DFT results

PBEsol predicts that cubic AuSrBaAs (F-43m, no. 216) (remark: doubtful) has a mean electronic relative permittivity of 22.21 and a long-wavelength refractive index (mean over directions) of 4.713.
PBEsol gives tetragonal CdNaKSe2 (I-4m2, no. 119) (in the KNaCdTe2 lattice) (remark: doubtful) a mean electronic relative permittivity of 5.312 and a long-wavelength refractive index (mean over directions) of 2.305.
PBEsol predicts that trigonal ZnRbNaS2 (P3m1, no. 156) (remark: doubtful) has a mean electronic relative permittivity of 4.575 and a long-wavelength refractive index (mean over directions) of 2.139.
PBEsol gives CsKAuP (P21/m) (remark: doubtful) a mean electronic relative permittivity of 7.308 and a long-wavelength refractive index (mean over directions) of 2.703.
PBEsol predicts that tetragonal PtTl2Br4Cl2 (I4/mmm, no. 139) (remark: doubtful) has a mean electronic relative permittivity of 5.424 and a long-wavelength refractive index (mean over directions) of 2.329.
EV93 predicts that chalcopyrite magnesium silicon arsenide has a mean electronic relative permittivity of 8.929 and a long-wavelength refractive index (mean over directions) of 2.988.
PBEsol gives orthorhombic ordered Ga0.8Al0.2P0.8As0.2 (Imm2, no. 44) ((010) in-plane biaxial strain of -1.6%) (remark: doubtful) a mean electronic relative permittivity of 10.48 and a long-wavelength refractive index (mean over directions) of 3.237.
PBEsol gives orthorhombic PbLi2S3 (Imm2, no. 44) (remark: doubtful) a mean electronic relative permittivity of 6.551, a mean lattice thermal conductivity at 300 K of 5.962 W/(m K), a mean lattice thermal conductivity at 300 K with a single isotope of each element of 6.015 W/(m K) and a long-wavelength refractive index (mean over directions) of 2.559.
PBEsol predicts that monoclinic GaInSSe2 (Cc, no. 9) (-1.5% biaxial strain parallel to (010), zero out-of-plane strain) (remark: doubtful) has a mean electronic relative permittivity of 7.876 and a long-wavelength refractive index (mean over directions) of 2.807.
r2SCAN gives monoclinic SnCaKRbO4 (P2/m, no. 10) a mean electronic relative permittivity of 3.410 and a long-wavelength refractive index (mean over directions) of 1.847.
r2SCAN+D3(BJ) gives SrCaSc4O8 (F-43m) a mean electronic relative permittivity of 3.808, a long-wavelength refractive index (mean over directions) of 1.951 and a birefringence (extraordinary less ordinary index) of 0.000.
r2SCAN+D3(BJ) predicts that Rb2Pd3Se4 (Fmmm) (remark: doubtful) has a mean electronic relative permittivity of 7.175 and a long-wavelength refractive index (mean over directions) of 2.679.
HLE16 gives tetragonal diindium pentatelluride (In2Te5) (I4/m, no. 87) ((001) in-plane biaxial strain of -3%) a mean electronic relative permittivity of 10.94 and a long-wavelength refractive index (mean over directions) of 3.307.
r2SCAN predicts that rhombohedral Ag3Rb2KSb2 (R-3m, no. 166) has a mean electronic relative permittivity of 7.049 and a long-wavelength refractive index (mean over directions) of 2.655.
r2SCAN gives monoclinic ordered Cs0.75Rb1.25Te (Pm, no. 6) a mean electronic relative permittivity of 3.691 and a long-wavelength refractive index (mean over directions) of 1.921.
r2SCAN+D3(BJ)-ATM gives orthorhombic TiZrN2O (Fmm2, no. 42) a mean electronic relative permittivity of 6.458 and a long-wavelength refractive index (mean over directions) of 2.541.